Simulation summary

Si0.5Ge0.5(100) dimer row with OH on Si and H on Ge in every dimer, alternating side to side, those unreacted O-H bonds that were held in place (2 per cell) around the step O-H* + Hf(NMe2)4 → O-Hf(NMe2)3* + HNMe2, cell covering 1.2 square nanometres; finite-field PBEsol (remark: not checked against measurements; one random arrangement of the alloy; each bond is taken as a local mode); summed infrared intensity of their stretches (before the step, field normal to the surface) 27 km/mol
hydroxylated (0001) face of La2O3 in the hexagonal phase with an areal density of 10.0 OH per nm², those unreacted O-H bonds that were held in place (3 per cell) around the step O-H* + MoO2Cl2 → O-MoO2Cl* + HCl, cell covering 1.2 square nanometres; finite-field PBEsol (remark: not checked against measurements; one of several forms of this termination; each bond is taken as a local mode); summed infrared intensity of their stretches (before the step, field normal to the surface) 28 km/mol
3C-SiC(001)-2×1 surface, H-covered apart from the reacting site, those unreacted Si-H bonds that were held in place (13 per cell) around the step C2H2(g) → C2H2* (at the two atoms of one dimer (bare Si and bare Si)), cell covering 1.5 square nanometres; finite-field PBEsol (remark: not checked against measurements; the product may have lower forms; each bond is taken as a local mode); summed infrared intensity of their stretches (after the step, field normal to the surface) 130 km/mol
otherwise H-covered Si(001)-2×1, with its top layer of Ge, those unreacted Ge-H bonds that were held in place (14 per cell) around the step SiH2* → Si* + H2(g) (bridging the two atoms of one dimer (Ge and Ge)), cell covering 2.4 square nanometres; finite-field PBEsol (remark: not checked against measurements; each bond is taken as a local mode); summed infrared intensity of their stretches (before the step, field normal to the surface) 239 km/mol